crystal  space group  system  experimental value  method  remark  result
ordered AlAs0.75P0.25  P-43m, cubic  Zn(Al), 1 in every 16 substituted  -  SevenNet-0+D3(BJ) (machine-learned potential)  -  substitution energy 0.6 eV
ordered AlP0.2As0.8  Imm2, orthorhombic  -  -  PET-MAD-S 1.6 (machine-learned potential)  -  volume 22 Å³ per atom
SnPt2S2Se4  C2  sheet, 1 layer  -  PET-MAD-S 1.6+D3(BJ) (machine-learned potential)  -  formation energy -0.4 eV per atom
silver gallium telluride (AgGaTe2)  I-42d, tetragonal  -  formation enthalpy -0.3099 eV/atom (298 K, EMF)  DFT (PBE)  -  formation energy -0.3 eV per atom
Ru3Pt  Pm-3m  -  -  PET-OMat-S (machine-learned potential)  -  formation energy 0.1 eV per atom
Th5Bi3  P6_3/mcm, hexagonal  Sr(Th) (8-fold site), 1 in every 20 substituted  -  r2SCAN meta-GGA  -  lattice constant a 9.555 Å; lattice constant c 6.550 Å; mean distance from the doped site to its 8 nearest neighbours 3.352 Å; change in volume per atom 0.014 %
rock-salt ZrN  Fm-3m  -  -  r2SCAN+rVV10  -  density of states within about 0.2 eV of the Fermi level 0.325 states/eV per atom; mean Fermi velocity 10.42 10⁵ m/s
ReWS3Se  P3m1, trigonal  -  -  PBE+D3(BJ)  doubtful: the average over energy may be far from the value at the Fermi level itself, and can even change the other way  density of states within about 0.4 eV of the Fermi level 0.445 states/eV per atom
HfZrNi2Sn2 (11-20)  R3m, rhombohedral  4.2 Å thin film  -  DFT-LDA  -  ionization potential 4.4 eV
H4MnO2BrCl  Cm, monoclinic  -  -  optB86b-vdW  not the ground state  calculated band gap 1.7 eV
TiTaAl6  Cmmm  Sn substituting for Al (site 3 of 3), under +1.5% of biaxial strain in the (001) plane ({110} on the underlying tetragonal axes), 1 in 24  -  DFT-LDA  -  substitution energy 0.7 eV
YSc5N6 (100)  C2/m, monoclinic  20.6 Å thin film  -  r2SCAN meta-GGA  -  electron affinity 3.7 eV
2H-TaS2  P63/mmc  sheet, 5 layers  -  DFT (PBE)  -  density of states within about 0.2 eV of the Fermi level 0.737 states/eV per atom
Mg4SnSiO8  F-43m  -  -  r2SCAN+D3(BJ)  doubtful  hole mass (harmonic mean over directions) 1.065 m_e
ordered Sn0.125Si0.875  Amm2, orthorhombic  V(Sn)⁰, 32-atom cell, Sn-rich growth conditions  -  DFT (PBEsol)  -  formation energy 2.3 eV
gallium arsenide (GaAs)  -  (110) surface plane, 6.0 Å thin film  bulk GaAs (cubic, F-43m): band gap 1.4 eV (298 K)  HSE06@PBE  -  calculated band gap 0.9 eV